Calculated properties

| formula | system | functional | remark | integrated IR absorption intensity per cell, polarised along the surface normal [km/mol] |
|---|---|---|---|---|
| hydroxylated α-cristobalite SiO2(101) (single silanols, 4.9 OH/nm²) | band of the bend of OH bonded to Zr (mixed with the motion of the slab's own bonds; torsion of OH bonded to Si; one mode per cell) at the reacting site before the step Zr-O-H* + HfCl4 → Zr-O-HfCl3* + HCl (earlier: ZrCl4 binds at O-H and loses Cl as HCl, then H2O replaces the grafted group's Cl with OH, releasing HCl (three times)), cell area 1.6 nm² | rev-vdW-DF2 | not checked against measurements; less sure, as it couples to atoms that were held | 0.0 |